Simulation summary

Cd4MgO6Zn (space group Cm) by HSE03 (remark: doubtful: it includes the strain energy of another functional's geometry) -> energy relative to the composition-weighted average of Mg5ZnO6 and ZnCd5O6 in their P31m forms -5.521 meV atom⁻¹
CdMg4O6Zn (space group Cm) by WC (remark: doubtful: it includes the strain energy of another functional's geometry) -> energy relative to the composition-weighted average of Mg5ZnO6 and ZnCd5O6 in their P31m forms 0.552 meV atom⁻¹
Cd3Mg2O6Zn (space group Cm) by PBEsol+D3(BJ) (remark: doubtful: it includes the strain energy of another functional's geometry) -> energy relative to the composition-weighted average of Mg5ZnO6 and ZnCd5O6 in their P31m forms -2.445 meV atom⁻¹